Calculated properties

gas-phase dissociative ionization e⁻ + SbCl2(OiPr) → SbCl2⁺ + OiPr + 2 e⁻; ωB97M-V//ωB97X-D3(BJ) (remark: not checked against measurements); thermodynamic threshold (T = 0 K) 11.50 eV
gas-phase dissociative electron attachment e⁻ + Sb(NHMe)3 → Sb(NHMe)2 + NHMe⁻; r2SCAN-D4//ωB97X-D3(BJ) (remark: not checked against measurements); thermodynamic threshold (T = 0 K) 2.13 eV
gas-phase dissociative electron attachment e⁻ + MgPh2 → MgPh⁻ + Ph; r2SCAN-D4//ωB97X-D3(BJ) (remark: not checked against measurements); thermodynamic threshold (T = 0 K) 1.73 eV
gas-phase dissociative electron attachment e⁻ + Zr(NHtBu)(OMe)3 → Zr(NHtBu)(OMe)2⁻ + OCH3; PBE0-D3(BJ)//ωB97X-D3(BJ) (remark: not checked against measurements); thermodynamic threshold (T = 0 K) 4.49 eV